According to r2SCAN + SOC, holes in the valence band of Pb2ZrTiO6 (space group R3m) has a highest power factor over relaxation time (300 K) of 13 ×10¹⁰ W/(m K² s), a highest power factor over relaxation time (600 K) of 34 ×10¹⁰ W/(m K² s) and a highest power factor over relaxation time (900 K) of 52 ×10¹⁰ W/(m K² s). At the HSE06 + SOC level, holes in the valence band of HfGeO4 (space group I4_1/a) shows a highest power factor over relaxation time (300 K) of 25 ×10¹⁰ W/(m K² s), a highest power factor over relaxation time (600 K) of 42 ×10¹⁰ W/(m K² s) and a highest power factor over relaxation time (900 K) of 47 ×10¹⁰ W/(m K² s). According to r2SCAN + SOC, electrons in Ba5Bi2O2 (space group P4/mmm) (remark: The undoped crystal's own electrons and holes change the coefficient by 10 μV/K or more up to 10¹⁸ per cm³ at 300 K, up to 10¹⁹ at 600 K and up to 10²⁰ at 900 K, and the second set's often at heavier doping and lower temperature too. Those values, of which some even have their sign reversed, hang on the gap, and on giving electrons and holes the same relaxation time. r2SCAN usually makes a gap too narrow. HSE06 gives these bands a gap of 0.16 eV) has a highest power factor over relaxation time (300 K) of 2.4 ×10¹⁰ W/(m K² s), a highest power factor over relaxation time (600 K) of 6.2 ×10¹⁰ W/(m K² s) and a highest power factor over relaxation time (900 K) of 11 ×10¹⁰ W/(m K² s). According to r2SCAN + SOC, electron transport in Sr3SiO (space group Imma) (remark: The undoped crystal's own electrons and holes change the coefficient by 10 μV/K or more up to 10¹⁸ per cm³ at 600 K and up to 10¹⁹ at 900 K, and the second set's often at heavier doping and lower temperature too. Those values hang on the gap, and on giving electrons and holes the same relaxation time. r2SCAN usually makes a gap too narrow. HSE06 gives these bands a gap of 0.58 eV) has a highest power factor over relaxation time (300 K) of 4.3 ×10¹⁰ W/(m K² s), a highest power factor over relaxation time (600 K) of 12 ×10¹⁰ W/(m K² s) and a highest power factor over relaxation time (900 K) of 21 ×10¹⁰ W/(m K² s). At the HSE06 + SOC level, holes in the valence band of Ca3SnTe4 (space group P4/mmm) shows a highest power factor over relaxation time (with a coefficient of at least 100 microvolt per K, 900 K) of 24 ×10¹⁰ W/(m K² s). According to r2SCAN + SOC, holes in the valence band of Ag2HgSI2 (space group Cmc2_1) has a highest power factor over relaxation time (300 K) of 5.9 ×10¹⁰ W/(m K² s), a highest power factor over relaxation time (600 K) of 16 ×10¹⁰ W/(m K² s) and a highest power factor over relaxation time (900 K) of 22 ×10¹⁰ W/(m K² s). At the r2SCAN + SOC level, electron transport in TlGaSe2 (space group I4/mcm) (remark: The undoped crystal's own electrons and holes change the coefficient by 10 μV/K or more up to 10¹⁸ per cm³ at 600 K and up to 10¹⁹ at 900 K, and the second set's often at heavier doping and lower temperature too. Those values hang on the gap, and on giving electrons and holes the same relaxation time. r2SCAN usually makes a gap too narrow. HSE06 gives these bands a gap of 0.73 eV) shows a highest power factor over relaxation time (with a coefficient of at least 100 microvolt per K, 300 K) of 2.9 ×10¹⁰ W/(m K² s) and a highest power factor over relaxation time (with a coefficient of at least 100 microvolt per K, 600 K) of 11 ×10¹⁰ W/(m K² s). At the HSE06 + SOC level, holes in the valence band of Sr3GeN3 (space group R-3) shows a highest power factor over relaxation time (300 K) of 11 ×10¹⁰ W/(m K² s), a highest power factor over relaxation time (600 K) of 24 ×10¹⁰ W/(m K² s) and a highest power factor over relaxation time (900 K) of 30 ×10¹⁰ W/(m K² s). According to HSE06 + SOC, holes in the valence band of Li3AuS2 (space group Ibam) has a highest power factor over relaxation time (300 K) of 8.5 ×10¹⁰ W/(m K² s), a highest power factor over relaxation time (600 K) of 23 ×10¹⁰ W/(m K² s) and a highest power factor over relaxation time (900 K) of 34 ×10¹⁰ W/(m K² s). At the r2SCAN + SOC level, electron transport in ZnInPS (space group R3m) shows a highest power factor over relaxation time (300 K) of 1.5 ×10¹⁰ W/(m K² s), a highest power factor over relaxation time (600 K) of 4.2 ×10¹⁰ W/(m K² s) and a highest power factor over relaxation time (900 K) of 7.7 ×10¹⁰ W/(m K² s). According to r2SCAN + SOC, holes in the valence band of Ca6Ge2NF (space group Fm-3m) (remark: The undoped crystal's own electrons and holes change the coefficient by 10 μV/K or more up to 10¹⁸ per cm³ at 600 K and up to 10¹⁹ at 900 K, and the second set's often at heavier doping and lower temperature too. Those values hang on the gap, and on giving electrons and holes the same relaxation time. r2SCAN usually makes a gap too narrow. HSE06 gives these bands a gap of 0.66 eV) has a highest power factor over relaxation time (300 K) of 6.4 ×10¹⁰ W/(m K² s), a highest power factor over relaxation time (600 K) of 22 ×10¹⁰ W/(m K² s) and a highest power factor over relaxation time (900 K) of 43 ×10¹⁰ W/(m K² s). At the r2SCAN + SOC level, electron transport in Na5GaGe2 (space group P2_1/m) (remark: The undoped crystal's own electrons and holes change the coefficient by 10 μV/K or more up to 10¹⁸ per cm³ at 600 K and up to 10¹⁹ at 900 K, and the second set's often at heavier doping and lower temperature too. Those values hang on the gap, and on giving electrons and holes the same relaxation time. r2SCAN usually makes a gap too narrow. HSE06 gives these bands a gap of 0.38 eV) shows a highest power factor over relaxation time (300 K) of 9.9 ×10¹⁰ W/(m K² s), a highest power factor over relaxation time (600 K) of 27 ×10¹⁰ W/(m K² s) and a highest power factor over relaxation time (900 K) of 43 ×10¹⁰ W/(m K² s). At the HSE06 + SOC level, electron transport in half-Heusler YPtSb shows a highest power factor over relaxation time (300 K) of 24 ×10¹⁰ W/(m K² s), a highest power factor over relaxation time (600 K) of 66 ×10¹⁰ W/(m K² s) and a highest power factor over relaxation time (900 K) of 120 ×10¹⁰ W/(m K² s). At the HSE06 + SOC level, holes in Y6SeO12 (space group R-3) shows a highest power factor over relaxation time (300 K) of 16 ×10¹⁰ W/(m K² s), a highest power factor over relaxation time (600 K) of 19 ×10¹⁰ W/(m K² s) and a highest power factor over relaxation time (900 K) of 19 ×10¹⁰ W/(m K² s). According to HSE06 + SOC, holes in the valence band of LaAl3O6 (space group C2/c) has a highest power factor over relaxation time (300 K) of 8.6 ×10¹⁰ W/(m K² s), a highest power factor over relaxation time (600 K) of 13 ×10¹⁰ W/(m K² s) and a highest power factor over relaxation time (900 K) of 15 ×10¹⁰ W/(m K² s). At the r2SCAN + SOC level, electron transport in ZrSe3 (space group P2_1/m) (remark: The undoped crystal's own electrons and holes change the coefficient by 10 μV/K or more up to 10¹⁸ per cm³ at 600 K and up to 10¹⁹ at 900 K, and the second set's often at heavier doping and lower temperature too. Those values hang on the gap, and on giving electrons and holes the same relaxation time. r2SCAN usually makes a gap too narrow. HSE06 gives these bands a gap of 0.93 eV) shows a highest power factor over relaxation time (with a coefficient of at least 100 microvolt per K, 600 K) of 59 ×10¹⁰ W/(m K² s). At the HSE06 + SOC level, electrons in CsAlBr4 (space group Pnma) shows a highest power factor over relaxation time (300 K) of 2.5 ×10¹⁰ W/(m K² s), a highest power factor over relaxation time (600 K) of 6.7 ×10¹⁰ W/(m K² s) and a highest power factor over relaxation time (900 K) of 12 ×10¹⁰ W/(m K² s). According to HSE06 + SOC, holes in the valence band of Ba2SrGa2As4 (space group C2/m) has a highest power factor over relaxation time (with a coefficient of at least 100 microvolt per K, 300 K) of 8.0 ×10¹⁰ W/(m K² s). According to HSE06 + SOC, electron transport in HgZnTe2 (space group P-4m2) has a highest power factor over relaxation time (300 K) of 0.94 ×10¹⁰ W/(m K² s), a highest power factor over relaxation time (600 K) of 2.8 ×10¹⁰ W/(m K² s) and a highest power factor over relaxation time (900 K) of 7.9 ×10¹⁰ W/(m K² s). According to r2SCAN + SOC, electron transport in Bi10Mo3O24 (space group C2) has a highest power factor over relaxation time (300 K) of 4.2 ×10¹⁰ W/(m K² s), a highest power factor over relaxation time (600 K) of 6.0 ×10¹⁰ W/(m K² s) and a highest power factor over relaxation time (900 K) of 6.2 ×10¹⁰ W/(m K² s). At the r2SCAN + SOC level, electron transport in RhSbSe (space group P2_13) (remark: The undoped crystal's own electrons and holes change the coefficient by 10 μV/K or more up to 10¹⁸ per cm³ at 600 K and up to 10¹⁹ at 900 K, and the second set's often at heavier doping and lower temperature too. Those values, of which some even have their sign reversed, hang on the gap, and on giving electrons and holes the same relaxation time. r2SCAN usually makes a gap too narrow. HSE06 gives these bands a gap of 1.13 eV) shows a highest power factor over relaxation time (300 K) of 25 ×10¹⁰ W/(m K² s), a highest power factor over relaxation time (600 K) of 64 ×10¹⁰ W/(m K² s) and a highest power factor over relaxation time (900 K) of 94 ×10¹⁰ W/(m K² s). According to HSE06 + SOC, electron transport in Sr2PN3 (space group Cmce) has a highest power factor over relaxation time (300 K) of 7.6 ×10¹⁰ W/(m K² s), a highest power factor over relaxation time (600 K) of 23 ×10¹⁰ W/(m K² s) and a highest power factor over relaxation time (900 K) of 39 ×10¹⁰ W/(m K² s). At the r2SCAN + SOC level, electron transport in Sr2SiSe2S2 (space group P2_1/m) shows a highest power factor over relaxation time (with a coefficient of at least 100 microvolt per K, 300 K) of 5.7 ×10¹⁰ W/(m K² s) and a highest power factor over relaxation time (with a coefficient of at least 100 microvolt per K, 600 K) of 20 ×10¹⁰ W/(m K² s). According to HSE06 + SOC, holes in the valence band of SrGa2O4 (space group P2_1/c) (remark: The holes are so heavy that they may hop rather than move in bands, which the calculation assumes) has a highest power factor over relaxation time (300 K) of 1.0 ×10¹⁰ W/(m K² s), a highest power factor over relaxation time (600 K) of 0.59 ×10¹⁰ W/(m K² s) and a highest power factor over relaxation time (900 K) of 0.58 ×10¹⁰ W/(m K² s).